unsaturated bond on a Si atom bonded to three N atoms, close to the interface of Si3N4 on the polar faces of Al0.25Ga0.75N, 1.0 Å into the amorphous Si3N4 from interface 2, the N face, (000-1), of Al0.25Ga0.75N against Si3N4, total charge 0, reaction: Si-H + HCl → Si-Cl + H2
functional: r²SCAN
remark: one path at one site in one model; not checked against measurements
initial-state energy relative to the isolated neutral passivated site and gas-phase HCl: 1.42 eV
energy of the transition state with respect to a lone neutral passivated site and a free HCl molecule: 2.05 eV
final-state energy minus the summed energies of the separate neutral passivated site and gas-phase HCl molecule: 1.34 eV
asymptotic reaction energy (separated reactants to separated products): 0.05 eV